gallium(III) chloride (#12)
functional: r2SCAN+rVV10 shifted to the HSE06 gap
b-axis refractive index at 589 nm: 1.68
principal refractive index at 589 nm (axis inclined 57° to c): 1.74
refractive index at 589 nm in a direction 22° from the a axis: 1.75